Simulation summary

Formula & Space group & Method & 450 nm reflectance [%] & 550 nm reflectance [%] & 633 nm reflectance [%] & 650 nm reflectance [%] \\
\hline
tetragonal Y$_{2}$CoPd intermetallic & #123 & DFT (r2SCAN) & 48 & 48 & 49 & 49 \\
orthorhombic calcium iridium germanide (CaIrGe$_{2}$) & #71 & DFT (r2SCAN) & 38 & 44 & 49 & 50 \\
Sr2Ir3Sn & R-3m & DFT (r2SCAN) & 56 & 63 & 68 & 69 \\
tetragonal yttrium manganese silicide (YMnSi) & #129 & DFT (r2SCAN) & 46 & 47 & 51 & 50 \\
YRhCu2 & I4/mmm & DFT (r2SCAN) & 47 & 48 & 52 & 52 \\
tetragonal VW$_{5}$Mo$_{2}$ intermetallic & #139 & DFT (r2SCAN) & 53 & 54 & 58 & 59 \\
SrCa2Pt9 & R-3m & DFT (r2SCAN) & 56 & 64 & 64 & 64 \\
tetragonal cobalt nickel palladium nitride (CoNi$_{2}$PdN) & #123 & DFT (r2SCAN) & 41 & 50 & 54 & 54 \\
tetragonal MgRh$_{3}$In$_{2}$ intermetallic & #123 & DFT (r2SCAN) & 50 & 53 & 54 & 54 \\
Nb6MoIr & Amm2 & DFT (r2SCAN) & 59 & 64 & 66 & 67 \\
Sr3Pd2Au2Si4 & Immm & DFT (r2SCAN) & 41 & 50 & 52 & 52 \\
rhombohedral zinc indium arsenide (Zn$_{4}$InAs$_{3}$) & #166 & DFT (r2SCAN) & 48 & 46 & 46 & 46 \\